We ran r2SCAN molecular dynamics on a recoiling O atom in InGaZnO4 (layered, Ga/Zn-ordered structure, axes b < a < c, bonded to 2 Ga and 2 Zn, 182-atom cell at 0 K, kicked about 3° off [010], 33° from pointing at a bonded neighbour, on a line that passes 0.2 Å from the O atom 3.3 Å ahead, one trajectory after a recoil of 17.2 eV) (remark: may be off, as a trajectory didn't conserve energy well) and found that its primary knock-on atom (PKA) kinetic energy Ek at a simulation time of 3.12 fs is 15.50 eV, its primary knock-on atom (PKA) kinetic energy Ek at a simulation time of 3.91 fs is 14.41 eV, its primary knock-on atom (PKA) kinetic energy Ek at a simulation time of 5.5 fs is 11.56 eV, its primary knock-on atom (PKA) kinetic energy Ek at a simulation time of 9.03 fs is 8.82 eV, its primary knock-on atom (PKA) kinetic energy Ek at a simulation time of 13.18 fs is 9.68 eV and its primary knock-on atom (PKA) kinetic energy Ek at a simulation time of 18.38 fs is 6.96 eV.

We ran HSE06 on r2SCAN geometries on MgZnO2:Si (space group Pmc2₁) with Si substituting 6.25% of Zn, [Si_Zn] = 1.3×10²¹ cm⁻³ (ordered alloy, neutral dopants in a periodic supercell, undoped r2SCAN lattice parameters, without SOC) (remark: not checked against measurements) and found that its Fermi level relative to the conduction band minimum of the undoped host at the same electron concentration with a jellium background is 1.690 eV.